Computed values

r2SCAN+SOC predicts that a neutral Mg self-interstitial (Mg(i)) in Ga5Mg6N [R-3c] (24 atoms/cell) has a mean density of states in a window of roughly ±0.4 eV centred on EF of 0.291 states/eV per atom. vdW-DF-cx predicts that neutral antisite Pb on the Hg sublattice (Pb(Hg)) in HgSn2PbTe4 [P2/m] (32 atoms/cell) has a mean density of states in a window of roughly ±0.4 eV centred on EF of 0.320 states/eV per atom. r2SCAN+SOC gives a Ga atom occupying an Au lattice site (Ga(Au)) in InAg2AuCa4 [R-3m] (substituted fraction x = 1/4) a mean density of states in a window of roughly ±0.4 eV centred on EF of 0.554 states/eV per atom. LDA gives MoSi7C8 [P3m1] a mean density of states in a window of roughly ±0.4 eV centred on EF of 0.116 states/eV per atom. HSE03 predicts that a Ba atom occupying a La lattice site (Ba(La)) in Pd4LaCa3 [P4/mmm] (substituted fraction x = 1/4) (remark: doubtful) has a mean density of states in a window of roughly ±0.4 eV centred on EF of 0.307 states/eV per atom. r²SCAN predicts that Zr2Ti2Se7Te [Pm] has a mean density of states in a window of roughly ±0.4 eV centred on EF of 0.243 states/eV per atom. r²SCAN predicts that Zn substituting for In (site 2 of 5) in Sr2MgIn7 [P-4m2] (1 in 28) has a mean density of states in a window of roughly ±0.4 eV centred on EF of 0.265 states/eV per atom. r2SCAN+rVV10 gives a neutral Sc vacancy defect (Va(Sc)) in VScF6 [Fm-3m] (32 atoms/cell) (remark: doubtful: the run may have ended in a false, metastable or unconverged electronic or spin state) a mean density of states in a window of roughly ±0.4 eV centred on EF of 0.197 states/eV per atom and a near-EF spin polarization of 99.97 %.